DFT results

Compound & Symmetry & Method & Result \\
\hline
hexagonal CNbPV & No. 186 & r2SCAN meta-GGA & occupied P 3p band center relative to the Fermi level -4.31 eV \\
Y6MnSb2 & P-62m & r2SCAN+rVV10 & mean atoms-in-molecules (AIM) charge on Y 1.21 e; mean atoms-in-molecules (AIM) charge on Mn -2.87 e; mean atoms-in-molecules (AIM) charge on Sb -2.19 e \\
V3Mn & R-3m & r2SCAN meta-GGA & 3d-projected local density of states at the Fermi level per eV per vanadium atom 0.67; 3d-projected local density of states at the Fermi level per eV per manganese atom 0.59 \\
monoclinic Al4Ga2Zn5 & No. 12 & r2SCAN meta-GGA & formation energy 0.1 eV per atom \\
tetragonal CoGeRhV & No. 119 & r2SCAN meta-GGA & electron occupation of the 4s subshell per germanium atom 1.4; occupied Ge 4s band center relative to the Fermi level -10.36 eV; electron occupation of the 4p subshell per germanium atom 3.1; occupied Ge 4p band center relative to the Fermi level -4.75 eV \\
Y5Ge3O & P63/mcm & r2SCAN meta-GGA & electric field gradient V_zz at Ge 7.52 ×10²¹ V/m²; EFG asymmetry parameter η at the Ge site 0.03; Ge NQCC (absolute value) 35.6 MHz; maximum germanium nuclear quadrupole resonance (NQR) frequency 5.94 MHz; electric field gradient V_zz at O 0.96 ×10²¹ V/m²; EFG asymmetry parameter η at the O site 0.00 \\
Sr2ScNi9 & R-3m & r2SCAN meta-GGA & 4d-projected local density of states at the Fermi level per eV per strontium atom 0.23; 3d-projected local density of states at the Fermi level per eV per scandium atom 0.31; 3d-projected local density of states at the Fermi level per eV per nickel atom 0.62 \\
orthorhombic AsPdS & No. 31 & r2SCAN meta-GGA & unscreened Drude ħω_p 4.01 eV; smallest principal Drude plasma energy ħω_p 3.67 eV; lowest-energy plasmon 19.44 eV; solar absorptance of an opaque sample 51 %; T_vis of a 10 nm film 28 %; width of the photon-energy range with hyperbolic dispersion 0.00 eV \\